DFT results

gas-phase reaction [WI5]2 → 2 WI5 by a collision-limit estimate on ωB97M(2)//PBE0-D3(BJ) (remark: not checked against measurements; a ground state's spin is unsure; at the collision or kT/h limit) -> log10 of an upper bound on the high-pressure rate constant in s⁻¹ (200 °C) 13.0
gas-phase reaction PMe2(hmds) → PMe2 + hmds, hmds: bis(trimethylsilyl)amido by a collision-limit estimate on CCSD(T)//PBE0-D3(BJ) (remark: not checked against measurements) -> log10 of an upper bound on the high-pressure rate constant in s⁻¹ (200 °C) -16.7, log10 of an upper bound on the high-pressure rate constant in s⁻¹ (300 °C) -10.1, log10 of an upper bound on the high-pressure rate constant in s⁻¹ (400 °C) -5.5
gas-phase reaction ReCp(C2Me2)(CO)2 → ReCp(CO)2 + butyne, C2Me2: 2-butyne, butyne: 2-butyne by a collision-limit estimate on ωB97M(2)//PBE0-D3(BJ) (remark: not checked against measurements) -> log10 of an upper bound on the high-pressure rate constant in s⁻¹ (200 °C) -5.0, log10 of an upper bound on the high-pressure rate constant in s⁻¹ (300 °C) -0.9, log10 of an upper bound on the high-pressure rate constant in s⁻¹ (400 °C) 2.0
gas-phase reaction SeMe(OtBu) → SeMe + OtBu by a collision-limit estimate on ωB97M(2)//PBE0-D3(BJ) (remark: not checked against measurements) -> log10 of an upper bound on the high-pressure rate constant in s⁻¹ (200 °C) -7.2, log10 of an upper bound on the high-pressure rate constant in s⁻¹ (300 °C) -2.7, log10 of an upper bound on the high-pressure rate constant in s⁻¹ (400 °C) 0.5
gas-phase reaction Ti(NMe2)3(hmds) → Ti(NMe2)3 + hmds, hmds: bis(trimethylsilyl)amido by a collision-limit estimate on r²SCAN-D4//PBE0-D3(BJ) (remark: not checked against measurements) -> log10 of an upper bound on the high-pressure rate constant in s⁻¹ (200 °C) -22.2, log10 of an upper bound on the high-pressure rate constant in s⁻¹ (300 °C) -14.5, log10 of an upper bound on the high-pressure rate constant in s⁻¹ (400 °C) -9.2
gas-phase reaction SnMe3(acac) → SnMe2(acac) + Me, acac: acetylacetonato by a collision-limit estimate on ωB97M(2)//PBE0-D3(BJ) (remark: not checked against measurements) -> log10 of an upper bound on the high-pressure rate constant in s⁻¹ (200 °C) -13.1, log10 of an upper bound on the high-pressure rate constant in s⁻¹ (300 °C) -7.6, log10 of an upper bound on the high-pressure rate constant in s⁻¹ (400 °C) -3.7
gas-phase reaction Fe(hfac)3 → Fe(hfac)2 + hfac, hfac: hexafluoroacetylacetonato by a collision-limit estimate on r²SCAN-D4//PBE0-D3(BJ) (remark: not checked against measurements; a ground state's spin is unsure) -> log10 of an upper bound on the high-pressure rate constant in s⁻¹ (200 °C) -6.4, log10 of an upper bound on the high-pressure rate constant in s⁻¹ (300 °C) -1.6, log10 of an upper bound on the high-pressure rate constant in s⁻¹ (400 °C) 1.8
gas-phase reaction Ru(allyl)2(CO)2 → Ru(allyl)(CO)2 + allyl by a collision-limit estimate on CCSD(T)//PBE0-D3(BJ) (remark: not checked against measurements; the program warned about an electronic state) -> log10 of an upper bound on the high-pressure rate constant in s⁻¹ (200 °C) -8.5, log10 of an upper bound on the high-pressure rate constant in s⁻¹ (300 °C) -3.5, log10 of an upper bound on the high-pressure rate constant in s⁻¹ (400 °C) 0.1
gas-phase reaction GaBr3(PH3) → GaBr3 + PH3 by a collision-limit estimate on ωB97M(2)//PBE0-D3(BJ) (remark: not checked against measurements) -> log10 of an upper bound on the high-pressure rate constant in s⁻¹ (200 °C) 10.4, log10 of an upper bound on the high-pressure rate constant in s⁻¹ (300 °C) 11.6, log10 of an upper bound on the high-pressure rate constant in s⁻¹ (400 °C) 12.4
gas-phase reaction ScPhCl2 → ScCl2 + Ph by a collision-limit estimate on CCSD(T)//PBE0-D3(BJ) (remark: not checked against measurements) -> log10 of an upper bound on the high-pressure rate constant in s⁻¹ (200 °C) -20.2, log10 of an upper bound on the high-pressure rate constant in s⁻¹ (300 °C) -13.5, log10 of an upper bound on the high-pressure rate constant in s⁻¹ (400 °C) -8.8
gas-phase reaction Ga(SiH3)Cl2 → GaCl2 + SiH3 by a collision-limit estimate on CCSD(T)//PBE0-D3(BJ) (remark: not checked against measurements) -> log10 of an upper bound on the high-pressure rate constant in s⁻¹ (200 °C) -14.7, log10 of an upper bound on the high-pressure rate constant in s⁻¹ (300 °C) -9.1, log10 of an upper bound on the high-pressure rate constant in s⁻¹ (400 °C) -5.2
the gas-phase reaction Nb(NtBu)Br3 → Nb(NtBu)Br2 + Br by a collision-limit estimate on CCSD(T)//PBE0-D3(BJ) (remark: not checked against measurements) -> log10 of an upper bound on the high-pressure rate constant in s⁻¹ (200 °C) -23.4, log10 of an upper bound on the high-pressure rate constant in s⁻¹ (300 °C) -16.1, log10 of an upper bound on the high-pressure rate constant in s⁻¹ (400 °C) -11.0